According to r2SCAN+D3(BJ), orthorhombic CN6O (Pnma, #62) (under 4 GPa) has a calculated smallest direct gap of 3.657 eV.
At the TM level, orthorhombic Sr3SiSe (Imma, #74) shows a calculated smallest direct gap of 0.590 eV.
According to HSE, monoclinic Ag2CdGeS3Se (Cm, #8) has a calculated smallest direct gap of 1.419 eV, a shear modulus (Hill average) of 17.86 GPa, a Young's modulus (Hill average) of 48.33 GPa, a Poisson's ratio (Hill average) of 0.353, a longitudinal speed of sound in a polycrystal of 3.980 km/s and a transverse speed of sound in a polycrystal of 1.895 km/s.
According to GGA-PBEsol, orthorhombic Ca4O2TeSe (Amm2, #38) has a calculated smallest direct gap of 1.415 eV.